Simulation summary

We ran r²SCAN+U on Cd2PuO5 [Cmcm] and found that its number of 2p electrons per oxygen atom in filled states is 4.8 and its occupied O 2p band centre relative to the VBM is -2.48 eV.
When ScCuAg [P4/nmm] is calculated with r²SCAN, the Sc 3d partial density of states at the Fermi level per eV per Sc atom is 0.52, the Cu 3d partial density of states at the Fermi level per eV per Cu atom is 0.040 and the Ag 4d partial density of states at the Fermi level per eV per Ag atom is 0.020.
When Hf3Ni2Ir [Cmmm] is calculated with r²SCAN, the real part of the dielectric constant at a wavelength of 633 nm is 0.18 and the dielectric loss factor ε″ at 633 nm wavelength is 14.
When PbGaIO6 [P312] is calculated with r²SCAN, the hole effective mass mh* in the (001) plane is 0.92 mₑ and the hole effective mass along c is 0.48 mₑ.
We ran HSE on CaAl2Si3O10 [Cc] and found that its calculated Eg (direct) is 6.51 eV and its calculated Eg (with SOC) is 6.49 eV.
When MnFe [C2/m] is calculated with r²SCAN, the number of 3d electrons per manganese atom in filled states is 5.7, the occupied Mn 3d band centre relative to EF is -2.83 eV, the number of 3d electrons per iron atom in filled states is 6.7 and the occupied Fe 3d band centre relative to EF is -2.83 eV.
When BaAl4Te7 [Pmn21] is calculated with r²SCAN+rVV10, the hole eff. mass (b direction) is 0.56 mₑ, the effective mass of holes in the a direction is 4.3 mₑ and the hole effective mass along c is 6.4 mₑ.
We ran r²SCAN on Zr3RhAl3Si2 [P-62m] and found that its reflectance dip wavelength is 490 nm and its reflectivity at the dip is 48 %.
We ran r²SCAN on Y2Pd4Al3 [Cmce] and found that its formation energy is -0.94 eV/atom.
When Cu2HgSnTe2S2 [C2] is calculated with r²SCAN+rVV10, the reflectance dip wavelength is 450 nm and the reflectivity at the dip is 30 %.
When CaPd2Ga3 [P6/mmm] is calculated with r²SCAN, the principal component of the electric field gradient at the palladium site is 4.56 ×10²¹ V/m², the ηQ(Pd) is 0.69, the Pd quadrupolar coupling magnitude is 72.8 MHz and the highest pure quadrupole resonance frequency of palladium is 20.3 MHz.
When FrK3I4 [P2/c] is calculated with r²SCAN+rVV10, the number of 3p electrons per potassium atom in filled states is 6.0, the occupied K 3p band centre relative to the VBM is -12.34 eV, the number of 5p electrons per iodine atom in filled states is 5.7 and the occupied I 5p band centre relative to the VBM is -0.50 eV.